DFT results

crystal & space group & method & volume [Å³ per atom] \\
\hline
monoclinic SrAu2Sn2 intermetallic & P2_1/m & PET-OMat-S (machine-learned potential) & 26 \\
trigonal LaScNi2Ga2 intermetallic & P-3m1 & PET-OMat-S (machine-learned potential) & 19 \\